| Formula | Case | Theory | Remark | Nearest-neighbour distance from Ni [Å] |
|---|---|---|---|---|
| an extra Ni atom in amorphous Y2Si2O7 | charge +1, mean over cells' lowest sites | r2SCAN | this method missed its lab check; a learned potential made the glass | 1.98 |